| Crystal | Symmetry | System | Method | Remark | Result |
|---|---|---|---|---|---|
| PdNiCu2Sn4 | P-3m1 | - | SevenNet-l3i5 (machine-learned potential) | - | lowest zone-centre optic mode frequency (negative when imaginary) 56.02 1/cm |
| KLaZr2O6 | Amm2 | - | GGA-PBE | doubtful | electron effective mass m* 0.83 mₑ |
| GeSi4C5 | R3m | - | LDA | - | hole effective mass (harmonic mean over directions) 0.522 mₑ |
| cuprite Cu2O | - | +2.4% biaxial strain in the (110) plane | MACE-MPA-0 (machine-learned potential) | - | strain energy per atom 1.956 meV/atom; half-trace of the in-plane stress tensor (compression negative) 0.942 GPa |